First-principles data

When an O atom (neighbours Ga at 1.82 Å (which has 4 O), Ga at 1.86 Å (5 O), In at 2.09 Å (5 O)) in In-Ga-O in the amorphous phase (In:Ga at. ratio 1:1) (defect-free, quenched sample 6, 1 eV broadening, energy scale calibrated to ZnO's measured peak) is calculated with r2SCAN with half a core hole (remark: such values missed their lab check; a learned potential made the glass), the O K-edge XANES onset energy at σ = 0.25 Mb is 532.81 eV, the O K-edge XAS intensity-weighted average energy (IWAE, 528–548 eV) is 539.05 eV, the energy position of peak 1 of 3 in the O K-edge X-ray absorption near-edge structure is 537.2 eV, the O K-edge XAS peak position (peak 2 of 3) is 538.6 eV and the O K-edge absorption peak energy (3rd of 3 peaks) is 544.2 eV.

When one Cl atom on free-standing monolayer h-BN with a six-atom pore (one ring) whose 6 edge atoms are each terminated by one H is calculated with HSE06-D3(BJ) on r2SCAN+rVV10 geometries (remark: r2SCAN+rVV10 missed the one such barrier measured; partly strain, at r2SCAN+rVV10's lattice constant), the Ea for sheet penetration from the landing site is 0.72 eV, the TS energy for crossing the sheet (free-atom reference) is 0.21 eV, the through-sheet TS energy relative to ½ Cl2 is 1.52 eV and the ΔETS (permeation, pristine-sheet adatom reference) is 0.71 eV.